Relaxed structures from a DFT study of these cases:
- an O vacancy with added F near the interface of amorphous Al2O3 on monolayer WSe2
- an O vacancy near the interface of amorphous Al2O3 on monolayer WSe2

They can include metastable forms and reference structures, such as a clean host or a free molecule. Learned potentials proposed many of the starting structures, and made any amorphous part.

A periodic cell (Al64FH8O100Se32W16, net moment 1 μB), relaxed in r2SCAN+rVV10:
221
Lattice="13.1978 0 0 0 11.4296 0 0 0 19.3007" pbc="T T T"
Se 3.839 6.665 1.533
Se 5.489 9.555 1.528
Se 0.557 0.959 1.604
Se 3.841 0.977 1.557
Se 7.152 0.99 1.564
Se 10.449 0.988 1.594
Se 2.181 3.823 1.577
Se 5.489 3.824 1.569
Se 8.79 3.843 1.596
Se 12.082 3.86 1.63
Se 0.522 6.682 1.568
Se 7.151 6.679 1.554
Se 10.429 6.717 1.612
Se 2.184 9.544 1.557
Se 8.8 9.553 1.56
Se 12.087 9.558 1.567
W 2.213 0.024 3.241
W 5.496 0.024 3.221
W 8.787 0.019 3.239
W 3.837 2.87 3.242
W 7.137 2.889 3.249
W 2.191 5.741 3.228
W 5.493 5.738 3.225
W 0.53 8.582 3.23
W 3.854 8.569 3.194
W 7.123 8.598 3.204
W 12.096 0.017 3.256
W 0.548 2.875 3.267
W 10.438 2.893 3.27
W 8.783 5.737 3.262
W 12.079 5.758 3.272
W 10.453 8.623 3.257
Se 0.561 0.965 4.913
Se 3.858 0.968 4.913
Se 7.134 0.975 4.906
Se 10.438 0.969 4.915
Se 2.199 3.84 4.921
Se 5.484 3.839 4.91
Se 8.776 3.834 4.939
Se 12.093 3.844 4.944
Se 0.547 6.686 4.911
Se 3.843 6.685 4.886
Se 7.125 6.709 4.901
Se 10.429 6.716 4.932
Se 2.218 9.515 4.863
Se 5.478 9.541 4.874
Se 8.758 9.539 4.884
Se 12.105 9.552 4.926
H 1.763 11.103 7.221
H 1.439 8.399 7.342
H 9.604 6.321 7.53
O 12.351 0.548 7.668
O 9.75 10.197 7.732
H 7.45 8.225 7.824
O 7.034 9.108 7.768
O 1.495 10.416 7.846
O 1.438 2.098 7.877
O 9.501 5.448 7.916
O 1.364 7.638 7.94
Al 10.63 0.342 8.041
O 6.529 0.117 8.095
O 9.087 1.074 8.096
O 6.885 6.091 8.065
O 4.262 7.44 8.078
O 7.116 3.353 8.219
O 11.73 3.242 8.283
O 12.081 5.992 8.265
O 12.161 8.956 8.35
Al 8.038 10.734 8.31
O 4.326 1.828 8.352
Al 13.002 2.131 8.436
O 4.422 4.652 8.424
Al 5.364 8.863 8.49
Al 5.415 3.215 8.606
Al 13.009 10.55 8.636
Al 12.902 7.375 8.699
O 4.196 10.175 8.653
Al 10.97 4.733 8.804
Al 7.978 4.948 8.778
Al 5.391 6.236 8.865
Al 5.07 0.29 8.958
Al 8.32 2.309 9.015
Al 2.762 7.258 8.983
Al 2.648 1.909 9.054
Al 10.576 9.398 9.076
O 9.37 3.658 9.462
Al 2.462 10.163 9.465
O 11.348 11.009 9.643
O 2.293 5.757 9.753
O 5.935 7.926 9.841
O 9.771 8.106 9.84
O 2.689 0.401 10.012
O 8.434 10.375 10.05
Al 3.609 4.518 10.076
O 0.722 10.041 10.067
O 13.153 1.694 10.205
O 2.85 8.507 10.249
O 7.568 1.444 10.303
O 2.493 3.112 10.374
O 5.321 3.299 10.413
O 0.116 7.369 10.452
O 7.63 5.053 10.577
O 10.704 5.461 10.615
O 4.868 5.801 10.588
O 5.076 0.522 10.704
Al 1.05 5.949 11.051
Al 8.568 8.899 11.12
Al 11.933 0.719 11.154
Al 9.325 4.327 11.216
O 0.156 4.434 11.274
Al 10.707 7.193 11.258
Al 8.546 0.246 11.356
Al 6.143 1.751 11.42
Al 13.155 9.165 11.397
Al 0.945 2.71 11.513
Al 6.05 4.701 11.469
Al 5.785 7.677 11.536
O 10.207 0.934 11.635
O 11.425 8.829 11.643
Al 3.504 0.488 11.667
F 8.443 2.991 11.824
O 9.111 7.417 11.986
O 6.933 8.926 12.021
Al 2.867 8.248 12.054
O 10.654 3.47 12.177
Al 11.84 4.724 12.202
O 12.587 10.79 12.253
O 2.14 6.362 12.382
O 3.535 10.236 12.371
O 7.12 0.504 12.493
O 1.822 0.99 12.509
O 9.089 10.062 12.474
O 12.571 1.805 12.631
O 6.398 3.22 12.579
O 6.476 6.295 12.588
O 11.731 6.473 12.638
O 1.242 8.81 12.58
O 4.44 7.729 12.675
O 4.238 1.804 12.774
O 1.831 3.47 13.045
O 4.454 4.75 13.038
Al 10.851 9.992 13.053
Al 10.61 1.929 13.24
O 8.822 5.079 13.167
Al 8.144 6.669 13.164
Al 0.296 0.473 13.473
Al 7.918 3.643 13.568
Al 7.435 9.594 13.619
Al 2.695 5.144 13.671
Al 5.076 6.381 13.806
Al 2.74 1.896 13.876
Al 5.15 3.148 13.885
O 12.322 4.336 13.874
O 10.834 0.077 14.043
O 8.76 2.164 14.015
Al 7.496 0.977 14.124
Al 3.959 10.289 14.068
Al 11.872 7.045 14.283
O 7.945 7.984 14.345
Al 1.191 8.977 14.308
Al 0.568 3.562 14.388
O 11.043 8.672 14.351
O 5.605 9.91 14.589
O 6.618 4.244 14.735
O 0.506 10.546 14.725
O 3.326 0.375 14.834
O 0.97 1.851 14.844
O 3.614 6.215 14.831
O 2.893 9.045 14.846
O 7.943 10.859 14.784
O 6.098 1.737 14.902
O 11.093 2.31 14.995
O 3.664 3.124 14.961
O 1.492 4.938 15.018
O 0.268 7.624 14.966
Al 11.298 4.064 15.348
O 5.934 6.867 15.446
O 11.203 5.969 15.519
Al 10.685 0.632 15.736
O 9.621 4.177 16.092
Al 7.642 7.595 16.093
Al 10.631 8.904 16.098
O 12.917 3.618 16.263
Al 4.469 6.399 16.339
Al 6.72 4.67 16.424
Al 5.817 10.131 16.361
O 9.083 1.154 16.547
O 9.475 7.685 16.546
O 9.976 10.425 16.483
Al 8.298 10.896 16.539
Al 3.259 0.493 16.602
O 12.278 0.493 16.574
Al 0.291 1.833 16.633
Al 0.243 10.559 16.557
Al 6.128 1.745 16.671
Al 3.699 3.461 16.705
Al 1 4.845 16.707
Al 9.761 5.915 16.724
Al 3.087 8.929 16.652
Al 0.241 7.795 16.779
O 7.222 9.184 16.804
O 4.947 4.753 16.935
O 7.858 5.932 16.864
O 12.206 9.055 16.899
O 1.403 9.163 17.029
O 4.12 10.363 16.953
O 6.65 0.132 17.067
O 1.552 0.511 17.077
Al 9.051 2.807 17.05
O 4.378 1.837 17.16
O 7.223 3.081 17.19
O 2.155 3.727 17.404
O 3.825 7.582 17.362
O 0.457 6.271 17.503
O 10.612 5.549 18.244
H 11.54 5.822 18.23
O 12.813 2.206 18.394
H 11.803 2.4 18.359
O 10.259 2.878 18.351
H 10.461 3.842 18.462
H 0.021 2.978 18.811

A periodic cell (Al64FH8O100Se32W16, charge -1), relaxed in r2SCAN+rVV10:
221
Lattice="13.1978 0 0 0 11.4296 0 0 0 19.3007" pbc="T T T"
Se 5.517 9.641 1.542
Se 0.584 1.048 1.613
Se 3.858 1.066 1.569
Se 7.169 1.077 1.564
Se 10.476 1.073 1.594
Se 2.204 3.917 1.579
Se 5.513 3.916 1.567
Se 8.812 3.936 1.595
Se 12.103 3.952 1.634
Se 0.552 6.78 1.581
Se 3.86 6.761 1.55
Se 7.172 6.773 1.556
Se 10.461 6.805 1.6
Se 2.212 9.637 1.563
Se 8.823 9.647 1.56
Se 12.112 9.648 1.576
W 5.515 0.114 3.224
W 8.811 0.119 3.235
W 3.862 2.97 3.242
W 7.161 2.975 3.245
W 2.215 5.824 3.237
W 5.515 5.826 3.225
W 0.564 8.685 3.237
W 3.875 8.67 3.207
W 7.161 8.687 3.213
W 2.231 0.105 3.251
W 12.121 0.11 3.259
W 0.571 2.97 3.267
W 10.454 2.976 3.265
W 8.812 5.839 3.253
W 12.105 5.851 3.271
W 10.464 8.703 3.251
Se 0.578 1.058 4.915
Se 3.879 1.064 4.912
Se 7.155 1.065 4.905
Se 10.457 1.059 4.918
Se 2.222 3.927 4.924
Se 5.511 3.929 4.907
Se 8.799 3.93 4.924
Se 12.11 3.933 4.935
Se 0.57 6.782 4.911
Se 3.869 6.776 4.89
Se 7.152 6.795 4.894
Se 10.452 6.807 4.93
Se 2.242 9.607 4.882
Se 5.512 9.631 4.88
Se 8.791 9.644 4.885
Se 12.12 9.639 4.921
H 1.633 8.2 7.242
H 1.735 11.178 7.275
O 7.313 8.809 7.617
O 12.296 0.488 7.686
H 9.668 6.365 7.686
H 7.61 7.882 7.705
O 1.43 1.978 7.889
O 9.595 5.425 7.883
O 9.898 10.036 7.876
O 1.494 10.446 7.86
O 1.54 7.62 8.012
Al 10.581 0.231 8.118
O 8.923 0.841 8.091
O 7.144 3.365 8.059
O 7.039 6.107 8.12
O 4.495 7.507 8.24
O 11.757 3.19 8.281
O 12.203 5.943 8.349
Al 8.166 10.427 8.278
O 6.443 10.82 8.325
Al 12.99 2.04 8.424
O 12.222 8.879 8.408
O 4.316 1.728 8.462
O 4.552 4.539 8.454
Al 5.661 9.081 8.498
Al 13.017 10.487 8.62
Al 11.04 4.697 8.742
Al 8.053 4.819 8.667
Al 5.462 6.09 8.709
Al 13.04 7.342 8.706
Al 5.548 3.018 8.811
O 4.17 10.154 8.756
Al 8.176 2.161 9
Al 2.634 1.815 9.079
Al 2.953 7.296 9.083
Al 5.179 0.263 9.153
Al 10.678 9.255 9.345
O 9.319 3.549 9.358
Al 2.482 10.152 9.457
O 9.579 7.907 9.623
O 6.546 1.676 9.698
O 11.383 11.012 9.708
O 2.432 5.753 9.788
O 6.414 8.224 9.938
Al 3.628 4.438 10.04
O 2.583 0.371 10.12
O 0.73 10.005 10.084
O 8.479 10.258 10.106
O 13.144 1.67 10.234
O 2.401 3.104 10.323
O 2.899 8.517 10.349
O 5.088 6.017 10.514
O 0.275 7.314 10.452
F 8.758 1.535 10.584
O 5.061 3.427 10.597
O 7.612 4.773 10.575
O 10.644 5.353 10.578
Al 8.112 8.568 10.695
O 4.941 0.297 10.903
Al 1.121 5.879 11.048
Al 9.268 4.197 11.086
Al 10.528 7.133 11.105
O 11.386 8.746 11.118
Al 12.037 0.579 11.177
O 0.091 4.425 11.258
Al 13.17 9.012 11.328
Al 0.91 2.749 11.44
Al 5.918 1.675 11.469
Al 6.019 4.711 11.52
Al 5.737 7.611 11.485
Al 8.736 11.403 11.478
Al 3.381 0.337 11.757
O 8.931 7.349 11.819
O 10.406 0.563 11.91
O 10.502 3.296 12.05
Al 11.7 4.682 12.111
Al 2.87 8.298 12.132
O 6.879 8.847 12.165
O 7.182 0.526 12.285
O 12.578 10.6 12.329
O 2.142 6.244 12.417
O 6.583 3.167 12.532
O 3.424 10.117 12.533
O 6.481 6.232 12.616
O 11.554 6.474 12.575
O 1.176 8.688 12.625
O 9.141 9.988 12.615
O 1.834 0.851 12.652
O 12.585 1.722 12.665
O 4.422 7.655 12.681
O 4.277 1.783 12.787
O 1.796 3.388 13.011
O 4.52 4.708 12.992
O 8.808 4.946 13.05
Al 8.15 6.571 13.113
Al 10.863 10.15 13.097
Al 10.656 1.834 13.269
Al 0.279 0.411 13.573
Al 7.725 9.413 13.576
Al 2.693 5.056 13.668
O 8.756 2.097 13.773
Al 5.183 3.126 13.84
Al 7.922 3.636 13.763
O 12.196 4.256 13.772
Al 5.073 6.365 13.812
Al 2.726 1.866 13.913
Al 7.467 0.903 13.97
O 10.983 0.063 14.225
Al 11.781 7.042 14.227
Al 3.858 10.235 14.223
Al 0.475 3.517 14.32
O 11.014 8.694 14.29
Al 1.1 8.932 14.342
O 8.053 7.819 14.373
O 7.847 10.797 14.714
O 6.149 1.732 14.833
O 6.58 4.243 14.771
O 3.611 6.121 14.826
O 5.416 9.838 14.811
O 0.479 10.513 14.817
O 3.301 0.381 14.921
O 0.936 1.848 14.885
O 3.667 3.153 14.909
O 1.41 4.897 14.945
O 10.997 2.314 15.011
O 0.158 7.591 14.993
O 2.769 8.995 14.965
Al 11.214 4.057 15.307
O 11.097 5.935 15.431
O 5.914 6.837 15.468
Al 10.667 0.655 15.848
O 9.466 4.164 15.971
Al 7.614 7.572 16.12
Al 10.584 8.925 16.069
O 12.814 3.634 16.203
Al 4.423 6.398 16.338
O 8.972 1.164 16.45
Al 6.646 4.684 16.475
Al 5.715 10.068 16.5
O 9.899 10.434 16.492
Al 8.207 10.877 16.482
Al 6.1 1.717 16.616
Al 0.915 4.82 16.635
O 9.464 7.68 16.558
Al 0.197 10.573 16.642
Al 3.222 0.478 16.692
O 12.261 0.544 16.678
Al 0.323 1.886 16.694
Al 3.647 3.446 16.668
Al 9.703 5.903 16.69
Al 0.155 7.788 16.811
Al 2.992 8.923 16.77
O 7.201 9.166 16.816
O 7.816 5.924 16.904
O 12.133 9.067 16.9
Al 8.968 2.803 17.014
O 4.872 4.749 16.954
O 6.586 0.109 17.061
O 1.518 0.508 17.14
O 4.359 1.847 17.124
O 4.019 10.351 17.128
O 7.151 3.073 17.175
O 1.309 9.141 17.154
O 2.034 3.6 17.27
O 3.785 7.559 17.38
O 0.405 6.235 17.467
O 10.575 5.465 18.16
H 11.491 5.766 18.209
O 10.212 2.853 18.253
O 12.813 2.302 18.411
H 11.804 2.428 18.359
H 10.416 3.814 18.4
H 13.162 3.069 18.887

A periodic cell (Al64FH8O100Se32W16, charge -1), relaxed in r2SCAN+rVV10:
221
Lattice="13.1978 0 0 0 11.4296 0 0 0 19.3007" pbc="T T T"
Se 4.008 6.844 1.538
Se 7.319 6.854 1.541
Se 5.66 9.725 1.529
Se 8.966 9.73 1.55
Se 0.731 1.132 1.603
Se 4.003 1.148 1.56
Se 10.617 1.145 1.594
Se 7.315 1.159 1.556
Se 2.352 3.999 1.565
Se 5.659 3.997 1.558
Se 8.951 4.02 1.592
Se 12.251 4.025 1.607
Se 0.703 6.865 1.563
Se 10.606 6.89 1.582
Se 2.356 9.722 1.551
Se 12.258 9.733 1.564
W 2.375 0.187 3.243
W 5.66 0.196 3.214
W 8.952 0.198 3.229
W 4.006 3.053 3.231
W 7.304 3.055 3.238
W 2.363 5.905 3.221
W 5.663 5.909 3.213
W 8.959 5.925 3.24
W 12.252 5.93 3.246
W 0.71 8.77 3.223
W 4.017 8.755 3.194
W 7.304 8.767 3.199
W 10.61 8.785 3.237
W 12.266 0.192 3.251
W 0.718 3.054 3.253
W 10.6 3.056 3.251
Se 0.721 1.143 4.907
Se 4.023 1.146 4.901
Se 7.298 1.146 4.898
Se 10.599 1.142 4.91
Se 2.366 4.01 4.912
Se 5.654 4.013 4.896
Se 8.947 4.014 4.912
Se 12.255 4.017 4.916
Se 0.714 6.862 4.889
Se 4.015 6.86 4.876
Se 7.3 6.879 4.882
Se 10.605 6.887 4.911
Se 2.385 9.691 4.877
Se 5.655 9.711 4.867
Se 8.932 9.719 4.876
Se 12.265 9.72 4.909
H 1.746 8.089 7.134
H 1.714 11.359 7.359
O 7.315 8.787 7.635
O 12.291 0.536 7.728
H 9.708 6.585 7.671
O 9.632 5.636 7.814
H 7.593 7.859 7.784
O 1.453 1.98 7.918
O 9.887 10.03 7.899
O 1.518 10.552 7.863
O 7.158 3.485 7.994
O 1.604 7.68 7.998
O 7.027 6.179 8.065
Al 10.596 0.201 8.168
O 8.996 0.888 8.169
O 11.91 3.335 8.224
O 12.23 6.06 8.242
O 6.421 10.836 8.162
O 4.504 7.551 8.267
O 12.27 8.929 8.345
Al 8.135 10.391 8.267
O 4.331 1.769 8.398
Al 13.01 2.082 8.434
O 4.553 4.569 8.428
Al 5.679 9.108 8.528
Al 11.088 4.803 8.618
Al 8.116 4.945 8.559
Al 13.046 10.528 8.626
Al 5.561 3.057 8.693
Al 5.459 6.116 8.66
Al 13.105 7.407 8.667
O 4.195 10.215 8.784
Al 8.203 2.272 8.857
O 9.444 3.619 9.02
Al 5.23 0.307 9.086
Al 2.687 1.869 9.079
Al 2.966 7.353 9.118
Al 10.732 9.203 9.326
Al 2.503 10.236 9.447
O 6.608 1.638 9.477
O 9.488 8.018 9.701
O 11.394 10.97 9.726
O 2.526 5.801 9.845
O 6.416 8.315 10.007
O 2.615 0.444 10.144
Al 3.735 4.496 10.09
O 0.751 10.056 10.095
O 8.287 10.403 10.059
O 13.114 1.714 10.265
O 2.469 3.167 10.321
O 2.937 8.612 10.341
O 0.416 7.344 10.384
O 5.214 3.424 10.517
O 7.775 4.823 10.502
O 10.656 5.338 10.476
O 5.168 5.985 10.483
F 8.469 2.33 10.737
Al 9.359 3.97 10.793
O 5.003 0.47 10.862
Al 8.181 8.76 10.936
Al 1.147 5.887 11.043
O 11.479 8.579 10.971
Al 10.434 7.092 11.076
Al 11.959 0.588 11.186
O 0.061 4.454 11.203
Al 6.141 1.775 11.271
Al 0.93 2.849 11.343
Al 13.195 8.987 11.282
Al 6.201 4.733 11.42
Al 5.753 7.603 11.482
Al 8.754 11.364 11.454
O 10.243 0.854 11.645
Al 3.449 0.444 11.76
O 8.872 7.304 11.874
O 10.432 3.414 12.085
Al 11.671 4.715 12.087
Al 2.954 8.503 12.101
O 7.264 0.609 12.194
O 6.773 8.903 12.277
O 9.251 9.863 12.259
O 12.418 10.524 12.319
O 6.572 3.231 12.512
O 2.004 6.132 12.501
O 3.576 10.189 12.528
O 6.458 6.205 12.619
O 11.494 6.46 12.555
O 4.378 7.613 12.64
O 1.239 8.747 12.585
O 1.803 0.714 12.693
O 12.441 1.614 12.712
O 4.12 1.809 12.822
O 1.679 3.299 12.991
O 4.389 4.67 12.976
Al 10.771 9.976 13.132
Al 10.543 1.85 13.208
Al 8.101 6.651 13.237
Al 0.244 0.343 13.528
O 8.771 5.127 13.601
Al 2.605 4.988 13.701
O 8.687 2.179 13.799
Al 5.076 3.102 13.789
Al 7.845 3.717 13.822
O 12.143 4.257 13.77
Al 4.976 6.266 13.77
Al 7.451 0.945 13.908
Al 2.624 1.824 13.926
Al 6.989 9.367 13.92
O 10.624 0.022 14.069
Al 11.717 6.933 14.23
Al 0.382 3.439 14.306
O 10.918 8.584 14.31
Al 1.064 8.861 14.309
Al 3.806 10.264 14.251
O 7.856 7.907 14.464
O 7.758 10.802 14.627
O 6.058 1.651 14.762
O 6.396 4.157 14.798
O 3.522 6.098 14.83
O 5.399 9.752 14.819
O 0.372 10.425 14.774
O 0.862 1.777 14.884
O 3.564 3.128 14.919
O 0.108 7.526 14.943
O 2.738 8.993 14.936
O 3.259 0.356 14.966
O 10.947 2.253 14.957
O 1.343 4.78 14.981
Al 11.132 4 15.299
O 11.069 5.879 15.5
O 5.838 6.76 15.472
Al 10.55 0.595 15.735
O 9.455 4.073 16.081
Al 10.47 8.823 16.075
O 12.717 3.542 16.216
Al 7.533 7.477 16.184
Al 4.344 6.348 16.334
O 8.893 1.108 16.415
O 9.795 10.356 16.417
Al 8.124 10.85 16.414
Al 5.995 1.667 16.543
Al 6.526 4.618 16.49
O 12.139 0.439 16.565
O 9.363 7.579 16.588
Al 5.622 10.005 16.598
Al 0.084 10.478 16.595
Al 3.11 0.452 16.724
Al 0.184 1.79 16.662
Al 3.548 3.403 16.676
Al 0.824 4.716 16.659
Al 9.635 5.802 16.732
Al 0.065 7.694 16.767
Al 2.903 8.874 16.75
O 7.109 9.111 16.82
O 7.722 5.825 16.94
O 12.037 8.971 16.876
O 6.498 0.062 17.017
O 4.761 4.71 16.991
O 1.394 0.417 17.127
O 4.272 1.799 17.121
Al 8.873 2.722 17.055
O 1.217 9.056 17.094
O 3.927 10.309 17.111
O 7.052 2.994 17.156
O 1.946 3.518 17.319
O 3.775 7.566 17.36
O 0.351 6.165 17.455
O 10.474 5.399 18.235
H 11.641 2.282 18.349
O 10.084 2.737 18.328
H 11.39 5.699 18.287
O 12.652 2.136 18.39
H 10.303 3.696 18.462
H 13.006 2.886 18.89

A periodic cell (Al64FH8O100Se32W16, charge -1), relaxed in r2SCAN+rVV10:
221
Lattice="13.1978 0 0 0 11.4296 0 0 0 19.3007" pbc="T T T"
Se 3.857 6.571 1.538
Se 5.511 9.456 1.534
Se 0.575 0.867 1.603
Se 3.857 0.881 1.56
Se 7.17 0.893 1.563
Se 10.469 0.894 1.597
Se 2.199 3.728 1.573
Se 5.512 3.727 1.569
Se 8.81 3.753 1.604
Se 12.095 3.769 1.639
Se 0.541 6.589 1.578
Se 7.17 6.582 1.555
Se 10.454 6.621 1.618
Se 2.202 9.447 1.552
Se 8.82 9.461 1.56
Se 12.103 9.462 1.576
W 3.856 2.782 3.239
W 7.16 2.787 3.249
W 2.212 5.636 3.228
W 5.509 5.641 3.223
W 0.557 8.496 3.232
W 3.866 8.48 3.194
W 7.153 8.498 3.206
W 2.227 11.348 3.238
W 5.513 11.358 3.219
W 8.805 11.359 3.239
W 0.569 2.786 3.265
W 10.451 2.795 3.274
W 8.803 5.654 3.264
W 12.102 5.663 3.279
W 10.458 8.52 3.258
W 12.121 11.355 3.257
Se 0.585 0.873 4.907
Se 3.874 0.874 4.904
Se 7.151 0.877 4.904
Se 10.457 0.872 4.917
Se 2.22 3.744 4.92
Se 5.504 3.742 4.905
Se 8.794 3.744 4.936
Se 12.112 3.745 4.942
Se 0.572 6.593 4.908
Se 3.862 6.59 4.881
Se 7.14 6.614 4.898
Se 10.449 6.623 4.934
Se 2.237 9.419 4.872
Se 5.497 9.444 4.868
Se 8.776 9.447 4.885
Se 12.12 9.456 4.919
H 1.47 8.198 7.167
H 1.757 11.124 7.178
H 9.599 6.297 7.463
O 12.355 0.572 7.662
O 9.748 10.213 7.725
H 7.461 8.256 7.799
O 7.041 9.137 7.765
O 1.496 10.464 7.833
O 1.437 2.14 7.882
O 9.5 5.455 7.915
O 1.37 7.638 7.95
Al 10.63 0.359 7.997
O 6.533 0.145 8.11
O 9.086 1.086 8.099
O 6.89 6.111 8.075
O 4.261 7.459 8.073
O 7.114 3.371 8.224
O 11.725 3.256 8.298
O 12.08 6.009 8.274
O 12.16 8.972 8.344
Al 8.04 10.754 8.3
O 4.324 1.85 8.354
Al 13.001 2.151 8.429
O 4.422 4.677 8.43
Al 5.366 8.886 8.468
Al 5.412 3.237 8.595
O 4.197 10.196 8.634
Al 13.014 10.566 8.609
Al 12.904 7.395 8.687
Al 10.969 4.75 8.797
Al 7.98 4.963 8.775
Al 5.391 6.258 8.855
Al 5.066 0.31 8.951
Al 8.318 2.323 9.01
Al 2.769 7.278 8.988
Al 2.646 1.931 9.051
Al 10.579 9.422 9.066
Al 2.458 10.188 9.426
O 9.368 3.671 9.462
O 11.349 11.029 9.628
O 2.314 5.78 9.773
O 5.932 7.957 9.829
O 9.777 8.131 9.838
O 2.692 0.418 10.005
O 0.724 10.061 10.047
O 8.431 10.393 10.045
Al 3.623 4.535 10.086
O 13.158 1.714 10.203
O 2.855 8.541 10.238
O 7.57 1.467 10.308
O 2.5 3.129 10.378
O 5.318 3.322 10.41
O 0.131 7.393 10.441
O 7.639 5.071 10.579
O 10.703 5.477 10.611
O 4.89 5.829 10.588
O 5.076 0.536 10.701
Al 11.934 0.73 11.135
Al 1.06 5.974 11.057
Al 8.568 8.912 11.108
Al 9.33 4.34 11.207
Al 10.709 7.209 11.248
Al 8.547 0.261 11.347
O 0.161 4.456 11.266
Al 6.142 1.763 11.418
Al 13.162 9.181 11.378
Al 0.945 2.734 11.501
Al 6.062 4.714 11.463
Al 5.787 7.674 11.518
O 10.209 0.946 11.628
O 11.434 8.841 11.638
Al 3.502 0.501 11.658
F 8.447 3.011 11.827
O 9.113 7.428 11.978
Al 2.891 8.326 12.044
O 6.935 8.927 12.013
O 10.66 3.484 12.167
Al 11.844 4.739 12.192
O 12.59 10.805 12.238
O 2.131 6.377 12.397
O 3.543 10.243 12.37
O 7.121 0.511 12.489
O 1.829 0.993 12.507
O 9.091 10.072 12.467
O 12.573 1.817 12.625
O 6.4 3.232 12.575
O 6.479 6.303 12.588
O 11.737 6.488 12.627
O 1.249 8.836 12.567
O 4.444 7.742 12.661
O 4.241 1.814 12.768
O 1.83 3.478 13.039
O 4.452 4.763 13.031
Al 10.856 10.003 13.042
Al 10.618 1.94 13.228
O 8.827 5.093 13.172
Al 8.147 6.682 13.158
Al 0.298 0.483 13.462
Al 7.924 3.655 13.567
Al 7.443 9.604 13.607
Al 2.691 5.162 13.666
Al 5.073 6.398 13.797
Al 2.741 1.908 13.871
Al 5.152 3.162 13.88
O 12.325 4.348 13.863
O 10.84 0.086 14.033
O 8.763 2.172 14.006
Al 7.501 0.985 14.119
Al 3.966 10.306 14.07
Al 11.875 7.056 14.272
O 7.951 7.997 14.337
O 11.044 8.682 14.341
Al 1.194 8.986 14.297
Al 0.568 3.571 14.382
O 5.609 9.921 14.583
O 6.617 4.252 14.73
O 0.509 10.555 14.712
O 3.333 0.389 14.83
O 0.977 1.862 14.837
O 3.616 6.227 14.826
O 2.898 9.057 14.834
O 7.949 10.866 14.775
O 6.102 1.746 14.896
O 11.093 2.321 14.981
O 3.669 3.133 14.954
O 1.494 4.945 15.014
O 0.27 7.635 14.952
Al 11.298 4.074 15.339
O 5.935 6.885 15.433
O 11.2 5.979 15.499
Al 10.691 0.643 15.726
O 9.615 4.183 16.071
Al 7.645 7.605 16.083
Al 10.635 8.913 16.089
O 12.915 3.626 16.25
Al 4.475 6.409 16.331
Al 6.726 4.673 16.421
Al 5.822 10.137 16.357
O 9.084 1.162 16.529
O 9.479 7.693 16.534
O 9.982 10.436 16.471
Al 0.248 10.571 16.546
Al 8.303 10.905 16.532
Al 3.266 0.502 16.599
O 12.286 0.506 16.555
Al 0.305 1.845 16.632
Al 3.091 8.938 16.644
Al 6.135 1.752 16.667
Al 3.703 3.468 16.699
Al 0.998 4.847 16.703
Al 9.762 5.921 16.708
O 7.859 5.941 16.845
Al 0.246 7.805 16.768
O 7.23 9.193 16.794
O 4.95 4.761 16.924
O 12.212 9.066 16.884
O 4.125 10.37 16.94
Al 9.062 2.813 17.043
O 1.406 9.173 17.009
O 6.655 0.138 17.056
O 1.559 0.513 17.064
O 4.385 1.846 17.152
O 7.231 3.087 17.182
O 3.832 7.593 17.349
O 2.15 3.714 17.382
O 0.467 6.281 17.485
O 10.614 5.535 18.212
H 11.529 5.844 18.246
O 10.291 2.869 18.316
O 12.837 2.193 18.383
H 11.828 2.395 18.358
H 10.488 3.831 18.447
H 0.053 2.924 18.863
